formula  symmetry  system  functional  remark  result
tetragonal STO  -  Hg<sub>Ti</sub> center, total spin moment of 1 μB in the -1 charge state and 0 μB in the -2 charge state  HISS  one charge is never the lowest (negative U); depends on the cell's size; may include a distortion of the host itself; such values missed their lab check  PL FWHM (0 K, electron capture, initial charge -1) 0.53 eV
Si(OSiH<sub>3</sub>)(NH<sub>2</sub>)<sub>2</sub>-NHSiH<sub>3</sub> + H<sub>2</sub>PO<sub>4</sub>⁻ reaction in water (Si–N cleavage, silicon oxynitride cluster model)  -  associative attack at 1 molar etchant, with 3 more water molecules included explicitly  ωB97M-V/SMD//B3LYP-D4  this method missed its lab check; the change with temperature is unreliable; ωB97M-V's Si-N barriers are far below those from measured etch rates  ΔG‡(80 °C, largest rise from reactants or any earlier minimum) 44.1 kJ/mol; log10(k<sub>Eyring</sub>/s⁻¹) per bond at 80 °C with 1 mol/L etchant 6.4; ΔG‡(160 °C, largest rise from reactants or any earlier minimum) 60.3 kJ/mol; log10(k<sub>Eyring</sub>/s⁻¹) per bond at 160 °C with 1 mol/L etchant 5.7
hydroxylated α-Al2O3(0001), with 15.3 bridging OH per nm²  -  reaction O-H* + SbCl3 → O-SbCl2* + HCl (first ligand exchange), 1.37 nm² cell  HSE06-D3(BJ)//r2SCAN+rVV10  r2SCAN+rVV10 missed its lab check on barriers; a higher saddle may lie on the way  E<sub>a</sub> from the adsorbed state 0.88 eV; ΔE<sub>TS</sub> with reactants at infinite separation as reference -0.29 eV; reverse barrier from an intermediate 0.74 eV
monoclinic HfO2  P21/c  Lu on Hf's site next to Lu on Hf's site, net spin 1 μB at charge +1 and 0 μB at charge 0  DD-r2SCAN + one-dimensional multiphonon theory with HSE06 coupling  the host also self-traps holes; from an extrapolated curve; near or past the s-wave limit, so it only shows fast capture; such values missed their lab check badly, and real capture can be far faster  direct multiphonon hole capture cross-section at 300 K, charge state 0 5.5e-14 cm²
interstitial O near the interface of orthorhombic Hf0.5Zr0.5O2(100) on amorphous SiO2  -  0.2 Å into the orthorhombic Hf0.5Zr0.5O2 from interface 1, bonded to 1 Hf + 2 Zr at charge +1, bonded to 1 Hf + 2 Zr at charge -2  HSE06  one site in one model; the defect moves or rebonds away from this site; this method missed its lab check  Fermi contact coupling of 17O at the atom carrying the most spin, charge state +1 -49.3 MHz
gas-phase dissociation PdCl2(cod) → PdCl(cod) + Cl  -  cod: 1,5-cyclooctadiene  ωB97M-V//ωB97X-D3(BJ)  not checked against measurements  bond dissociation energy (BDE) at 0 K 2.82 eV
a Si dangling bond (backed by two O and one Si) near the interface of SiO2 on Si(111)  -  1.4 Å into the amorphous SiO2 from interface 1, total charge 0, reaction: Si• + HCl → Si-Cl + H  r2SCAN+rVV10  one path at one site in one model; the released atom ends up bonded, not free; more than one step, with one saddle converged; not checked against measurements  E<sub>TS</sub> − E(DB⁰) − E(HCl, gas) 0.17 eV
HZO (HfZrO<sub>4</sub>)  P2<sub>1</sub>  Li<sub>Hf</sub> center, chemically ordered alloy  G0W0 from r2SCAN + r2SCAN relaxation energies  the host's gap may be too narrow; the carriers probably lie mostly on the host's atoms; not converged with the cell's size; not checked against measurements  transition level ε(-1/-3) measured from the VBM 1.66 eV
GeH4 adsorbed on bare In0.5Ga0.5As(110)  -  coverage 0.69 per nm², intact  r2SCAN+rVV10  the alloy is an ordered stand-in  E<sub>def</sub>(surface) 0.01 eV; energy cost of distorting the adsorbate from its free geometry to its adsorbed geometry 0.02 eV; adsorbate-surface interaction energy relative to the deformed fragments -0.38 eV; change in nonlocal dispersion energy on adsorption -0.16 eV; change in zero-point vibrational energy on adsorption 0.02 eV; highest adsorbate harmonic frequency 2188 cm⁻¹
*Hf(NH)Br + *H → *Hf(NH) + *HBr on the mixed Hf/N-terminated HfN(100) surface  -  -  harmonic transition-state theory on RPBE//rev-vdW-DF2  freeing the products takes more than this barrier; probably too high; only an estimate, as no saddle converged; a reactant or product has no intact minimum  common logarithm of the rate constant of the forward reaction in s⁻¹ per site, at 200 °C and unit coverages -21.0; common logarithm of the rate constant of the forward reaction in s⁻¹ per site, at 300 °C and unit coverages -14.7; common logarithm of the rate constant of the forward reaction in s⁻¹ per site, at 400 °C and unit coverages -10.3
cyclic C(CH<sub>3</sub>)CH<sub>2</sub>CH<sub>2</sub>CH<sub>2</sub>CH adsorbed on the Si-terminated HfSi(210) surface (lattice parameters b < c < a)  -  -  detailed balance with unit sticking on rev-vdW-DF2  this method missed its lab check on binding energies  base-10 logarithm of the desorption rate constant in s⁻¹ at 200 °C 7.7; base-10 logarithm of the desorption rate constant in s⁻¹ at 300 °C 9.3; base-10 logarithm of the desorption rate constant in s⁻¹ at 400 °C 10.3
a-Zn<sub>2</sub>SiO<sub>4</sub>  -  reaction Si-O + NH3 → Si-NH2 + H-O of one molecule with one Si-O bond, one scissile bond (1.63 Å, chosen for a low TS), attacked Si center bound to 4 O, leaving-group O to 1 Si and 2 Zn at 112° and 141° to the scissile bond  transition-state theory on r2SCAN+rVV10  not checked against measurements; a learned potential made the glass; other bonds change too; may be several orders of magnitude too high; the search is unsure in glasses with a metal; rough, as the saddle's unstable mode wasn't resolved; the attacked bond doesn't fully break; includes a lasting rearrangement of the glass; no tunnelling or back reaction  log10 per-bond rate (s⁻¹, equilibrated with 1 bar of gas, 25 °C) -10.3
(0001) surface of β-Si<sub>3</sub>N<sub>4</sub> bearing 6.0 NH<sub>2</sub> and 6.0 NH per square nanometer  -  band of the rock of CH3 bonded to N (the 3rd highest in wavenumber of 3 such; 2 modes per cell) at the reacting site after the step N-Hf(NH2)(NMe2)2* + NH3 → N-Hf(NH2)2(NMe2)* + HNMe2 (earlier: Hf(NMe2)4 binds at N-H and loses NMe2 as HNMe2, then NH3 replaces the grafted group's NMe2 with NH2, releasing HNMe2), in-plane cell area of 1.5 nm²  PBEsol  such values missed their lab check in r2SCAN+rVV10; another conformer than in r2SCAN+rVV10; the product may have lower forms  intensity-weighted average harmonic wavenumber 1041 cm⁻¹
a-GeSe<sub>2</sub>  -  reaction Ge-Se + H2O → Ge-OH + H-Se of one molecule with one Ge-Se bond, for one representative 2.36 Å Ge–Se bond, attacked Ge coordinated by 4 Se, leaving Se by 2 Ge, Ge–Se–Ge angle 95°  PBE0-D3(BJ) on r2SCAN+rVV10 geometries  a learned potential made the glass; a higher saddle may lie on the way  theoretical E<sub>g</sub> (Γ point, TS) 2.21 eV
PZT 50/50 (Pb<sub>2</sub>ZrTiO<sub>6</sub>)  R3m  Ru<sub>Zr</sub> center  DD-RSH-CAM  less sure for a partly filled d or f shell; a charge may not be stable  transition level ε(+4/+2) measured from the VBM 0.13 eV; transition level ε(+4/+2) measured down from the CBM 4.29 eV
the reaction RuOF4* → RuF4* + O* on Ru(0001) precovered with 11.8 Si per nm²  -  1.02 nm² cell  harmonic transition-state theory on rev-vdW-DF2  this method missed its lab check on clean surfaces' barriers; the layer has a lower arrangement that the search missed; the surface itself rearranges; no saddle was found on the path; may be too fast, as any rise to the separated fragments isn't counted; further bonds break past the saddle  log10 of the reactive sticking probability at 300 °C 0.0